Simulation summary

thermal atomic layer deposition of Pt on Pt(111) using Pt(CH3)2(CO)2, O3 and H2, pulsed in that order (doses: 10 Pa for 2 s then 100 Pa for 10 s then 100 Pa for 10 s, with 5 s purges) was studied in a mean-field microkinetic model on optB88-vdW//rev-vdW-DF2 (worse than guessing on published processes) (remark: this model missed its lab check; the model has no sink for the precursor's carbon, so any that stays limits growth; no sign that the precursor is stable; saturation is unsure, as dense layers rebuild the surface), where its upper temperature limit of the ALD window (scanned from 50 to 400 °C) equals 400 °C.
the thermal ALD recipe for CoSi2 on silicon-terminated CoSi2(111) with CoCl2·TMEDA dosed before SiH4 (doses: 10 Pa for 2 s then 100 Pa for 10 s, with 5 s purges, tmeda: tetramethylethylenediamine) was studied in a mean-field microkinetic model on RPBE//rev-vdW-DF2 (worse than guessing on published processes) (remark: this model missed its lab check; growth from the precursor alone may be false; the precursor already loosens a ligand as it lands; the model has no sink for the precursor's carbon, so any that stays limits growth; no sign that the precursor is stable; some by-products' volatility is assumed; saturation is unsure, as dense layers rebuild the surface), where its upper temperature limit of the ALD window (scanned from 50 to 400 °C) equals 400 °C.